Q: What does r2SCAN ΔSCF on r2SCAN+rVV10 geometries give for a C atom (in C12H14Hf; bonded to 3 C and Hf; one of 2 alike) of the adsorbed product of the step O-H* + O-Hf(MeCp)2(OMe)* → (O)2Hf(MeCp)2* + MeOH (earlier: Hf(MeCp)2Me(OMe) binds at O-H and loses Me as CH4) on amorphous SiO2 surface at a coverage of 4.1 OH per nm² (areal coverage of 0.69 per square nanometer) (remark: not checked against measurements; one small patch, and a learned potential made the glass; the surface is metastable, as it has a lower form; the product may have lower forms)?
A: The core-level C 1s binding-energy shift (relative to C bonded to 3 C and Hf in gaseous Hf(MeCp)2Me(OMe)) is 0.35 eV, the initial-state part of the C 1s shift (relative to C bonded to 3 C and Hf in gaseous Hf(MeCp)2Me(OMe)) is 0.93 eV and the final-state (screening) part of the C 1s shift (relative to C bonded to 3 C and Hf in gaseous Hf(MeCp)2Me(OMe)) is -0.58 eV.